DFT results

| formula | case | method | remark | bond dissociation energy (BDE) at 0 K [eV] |
|---|---|---|---|---|
| gas-phase dissociation Ni(CO)(CNMe) → Ni(CNMe) + CO | CNMe: methyl isocyanide | r²SCAN-D4//ωB97X-D3(BJ) | not checked against measurements | 2.46 |